- underdense amorphous InGaZnO4 of density 5.53 g/cm³, O atom (bonded to 3 In and 1 Ga; 3.15 Å from the defect) at interstitial H (charge -1; as a hydroxyl; nearest metals Ga at 2.4 Å, In at 2.8 Å, In at 2.8 Å, Ga at 2.9 Å and Zn at 2.9 Å): LAK on r2SCAN geometries (remark: such values missed their lab check; a learned potential made the glass; it may ionize in a larger cell; metals trap two of the electrons, and in HSE06 such forms are almost never as stable as charge +1; includes a lasting rearrangement of the glass) ¹⁷O QCC (C_Q) 2.39 MHz